Calculated properties

formula & space group & system & method & d(Al–As) of the most stretched bond at tensile strain ε = 0% [Å] & d(Al–As) of the most stretched bond at tensile strain ε = 1% [Å] & d(Al–As) of the most stretched bond at tensile strain ε = 2.5% [Å] & d(Al–As) of the most stretched bond at tensile strain ε = 5% [Å] & d(Al–As) of the most stretched bond at tensile strain ε = 7.5% [Å] & d(Al–As) of the most stretched bond at tensile strain ε = 10% [Å] \\
\hline
AlAs & #216 & tensile axis ∥ [100], all other σij = 0 & DFT (r2SCAN) & 2.457 & 2.460 & 2.466 & 2.475 & 2.487 & 2.499 \\